At the PBE level, the neutral Mo vacancy (V_Mo) (site 1 of 2) in monoclinic ordered NbMoSe2.5Te1.5 [Pm, No. 6] (24 atoms/cell) (remark: doubtful: the average over energy may be far from the value at the Fermi level itself, and can even change the other way) shows a N(E) within ~0.4 eV of E_F of 0.659 states/eV per atom.

According to PBE, hexagonal Hf4AlN3 [P63/mmc, No. 194] has a N(E) within ~0.4 eV of E_F of 0.241 states/eV per atom.

At the PBE level, SnGe3 [Cm] shows a N(E) within ~0.4 eV of E_F of 0.099 states/eV per atom.

At the PBE level, a neutral N interstitial in Cu [Fm-3m] (27-atom cell) shows a N(E) within ~0.4 eV of E_F of 0.300 states/eV per atom.

At the PBE+D3(BJ) level, a neutral Mo vacancy in TaMoS4 [P-6m2] (under +1% of biaxial strain in the (0001) plane, 24-atom cell) (remark: doubtful) shows a N(E) within ~0.4 eV of E_F of 0.691 states/eV per atom.

At the PBE level, Al substituting for Ge in LaPd2Ge2 [Fmmm] (under +1.6% of biaxial strain in the (110) plane (on the ordered crystal's own axes), 25% Al) shows a N(E) within ~0.4 eV of E_F of 0.646 states/eV per atom.

According to r2SCAN, neutral C in an interstitial position (C_i) in alpha-Ti [P63/mmc, No. 194] (36 atoms/cell) has a N(E) within ~0.4 eV of E_F of 1.006 states/eV per atom.

At the PBE level, B5AlSb6 [P3m1] shows a N(E) within ~0.4 eV of E_F of 0.105 states/eV per atom.

At the PBE level, Ta on the Ti site (Ta_Ti) in rock salt TiC [Fm-3m, No. 225] (on 1 of 16 sublattice sites) shows a N(E) within ~0.4 eV of E_F of 0.174 states/eV per atom.

At the r2SCAN level, hexagonal HfMoN2 [P-6m2, No. 187] shows a N(E) within ~0.4 eV of E_F of 0.406 states/eV per atom.

At the r2SCAN+D3(BJ) level, rhombohedral ordered CdS0.75Te0.25 [R-3m, No. 166] (remark: doubtful) shows a N(E) within ~0.4 eV of E_F of 0.112 states/eV per atom.

At the optB88-vdW level, a neutral H interstitial in ZrTaSi2 [R-3m] (28-atom cell) shows a N(E) within ~0.4 eV of E_F of 0.490 states/eV per atom.

At the r2SCAN level, monoclinic CoNi3SiGe3 [Pm, No. 6] shows a N(E) within ~0.4 eV of E_F of 0.316 states/eV per atom.

At the rSCAN level, rhombohedral Hf2CN [R-3m, No. 166] shows a N(E) within ~0.4 eV of E_F of 0.206 states/eV per atom.

At the PBE level, the neutral Si vacancy (V_Si) (next to 2 Mo, 2 Nb, 5 Si and 1 W) in orthorhombic NbWMoSi6 [Imm2, No. 44] (27 atoms/cell) shows a N(E) within ~0.4 eV of E_F of 0.396 states/eV per atom.

According to r2SCAN+rVV10, the neutral Sn vacancy (V_Sn) in Nb2CSn MAX phase [P63/mmc, No. 194] (32 atoms/cell) has a N(E) within ~0.4 eV of E_F of 0.474 states/eV per atom.

According to PBEsol, Cl substituting for N (next to 1 Ti and 5 Zr) in HfZr2Ti2N5 [I4/mmm] (20% Cl) (remark: doubtful: the average over energy may be far from the value at the Fermi level itself, and can even change the other way) has a N(E) within ~0.4 eV of E_F of 0.395 states/eV per atom.

At the SCAN level, orthorhombic CrGe2S3 [Immm, No. 71] shows a N(E) within ~0.4 eV of E_F of 0.254 states/eV per atom, a spin polarization near E_F of 98.27 % and a highest spin magnetic moment among all atomic sites of 3.762 μB.

According to r2SCAN, Pd substituting for Ru (next to 8 Ru and 4 Ta) in TaNbRu6 [P4/mmm] (1 in 24) has a N(E) within ~0.4 eV of E_F of 1.035 states/eV per atom.

At the r2SCAN level, a neutral Zr-on-Pd antisite defect (Zr_Pd) (7-fold site) in monoclinic ordered Zr0.5Ti0.5PdSi2 [Pm, No. 6] (32 atoms/cell) shows a N(E) within ~0.4 eV of E_F of 0.458 states/eV per atom.

According to LDA, Cd substituting for Sn (5-fold site) in NaSn5 [P-421m] (5% Cd) (remark: doubtful) has a N(E) within ~0.4 eV of E_F of 0.233 states/eV per atom.

According to PBE, spinel NiCo2S4 has a N(E) within ~0.4 eV of E_F of 0.540 states/eV per atom.

According to PBEsol, monoclinic ordered PdPtSi0.5Ge1.5 [Pm, No. 6] has a N(E) within ~0.4 eV of E_F of 0.275 states/eV per atom and a mixing energy relative to PdPtGe2 and PdPtSi2 in the Pmc21 structure of 7.812 meV atom⁻¹.

According to LDA (VWN), NbMoN2 [Pmm2] has a N(E) within ~0.4 eV of E_F of 0.398 states/eV per atom.

At the LDA level, tetragonal Pd8In2Se [P4/mmm, No. 123] shows a N(E) within ~0.4 eV of E_F of 0.357 states/eV per atom.

At the PBE level, D019 Ti3Ga [P63/mmc, No. 194] shows a N(E) within ~0.4 eV of E_F of 1.004 states/eV per atom.

At the PBE level, HfNbAlC [P-3m1] shows a N(E) within ~0.4 eV of E_F of 0.339 states/eV per atom.

According to r2SCAN, hexagonal MgBi [P-6m2, No. 187] (+1% biaxial strain in the (0001) plane) has a N(E) within ~0.4 eV of E_F of 0.491 states/eV per atom.

At the r2SCAN+D3(BJ) level, a free-standing 2D crystal of ordered SnTe1.5Se0.5 shows a N(E) within ~0.4 eV of E_F of 0.265 states/eV per atom.

At the PBE level, tetragonal RuFe2Ni3 [P4/mmm, No. 123] shows a N(E) within ~0.4 eV of E_F of 0.956 states/eV per atom, a spin polarization near E_F of -24.53 % and a highest spin magnetic moment among all atomic sites of 2.781 μB.

According to PBEsol, the neutral Al vacancy (V_Al) (site 4 of 4) in trigonal Al4N3P [P3m1, No. 156] (32 atoms/cell) has a N(E) within ~0.4 eV of E_F of 0.128 states/eV per atom.

According to LDA, neutral N in an interstitial position (N_i) in tetragonal Ag3Al4 [I4/mmm, No. 139] (35 atoms/cell) has a N(E) within ~0.4 eV of E_F of 0.336 states/eV per atom.